Calculated properties

1. vacancy-compensated Ba-doped ZrO₂ (monoclinic, P21/c) with 6.25% Ba on cation sites and 3.12% vacancies on O sites, lattice-matched to the polar phase's (001) plane under +2% biaxial strain, own minimum-energy orientation, cation disorder from a single Zr₃₀Ba₂O₆₂ SQS: HSE06 on r2SCAN+rVV10 geometries (remark: not checked against measurements) HOMO energy relative to the polar Pca2_1 film, anion-aligned 0.06 eV, CBM position referenced to the CBM of the polar Pca21 film, using anion alignment 0.17 eV
2. ZrO₂:Ga (Pca2₁, 6.25% cation-site substitution, 1.56% of O sites vacant for charge balance), lattice-matched to the polar phase's (001) plane under +2% biaxial strain, own minimum-energy orientation, cation disorder from a single Zr₃₀Ga₂O₆₃ SQS: HSE06 on r2SCAN+rVV10 geometries (remark: not checked against measurements) HOMO energy relative to the polar Pca2_1 film, anion-aligned -0.02 eV, CBM position referenced to the CBM of the polar Pca21 film, using anion alignment 0.03 eV